Calculated properties

GeSi (P-6m2) was studied in GW (G₀W₀@PBE), where its calculated band gap equals 0.6 eV. In experiments on Si0.5Ge0.5 (alloy, amorphous), the optical gap is 1.43 eV (film, hydrogenated a-Si,Ge:H, about 50 at.% Ge, magnetron sputtered, Tauc plot). alpha-Bi2SeO5 (Aem2) was studied in DFT-HSE06, where its calculated band gap equals 4.0 eV. wurtzite OZn was studied in PBE+D3(BJ), where its calculated band gap equals 0.7 eV. In the lab, OZn (P63mc) shows a band gap of 3.3 eV (adamantine, 300 K). Within DFT-PBE, rock salt FRb (Fm-3m) is found to have a calculated band gap of 5.7 eV. When it is measured, the band gap is 10.4 eV. Within PW91, AgNbN2 (R-3m) (on the lattice of NaNbN2) is found to have a calculated band gap of 0.6 eV. A free-standing 2D crystal of GeSb4Se8Sn was studied in DFT-r2SCAN, where its calculated band gap equals 0.5 eV. Within DFT-r2SCAN, Nb8CN7 (C2/m) (+0.5% uniaxial strain along [100]) is found to have a calculated band gap of 0.0 eV. Within DFT-HSE06, Bi2PdPtSc2 (R3m) is found to have a calculated band gap of 0.2 eV. Within DFT-r2SCAN, Si2TiV (Cmmm) (uniaxially strained by +3% along [001]) is found to have a calculated band gap of 0.0 eV. cotunnite-type Br2Pb was studied in r²SCAN+SOC, where its calculated band gap equals 2.9 eV. As measured, it has a band gap of 4.23 eV (from exciton spectrum). Fe4Pd (I4/mmm) was studied in revPBE, where its calculated band gap equals 0.0 eV. BiGeSb3Te7 (P3m1) was studied in PBE0@PBE (remark: doubtful: the step to a band edge, which was taken from another method's bands, may not hold here), where its calculated band gap equals 1.1 eV.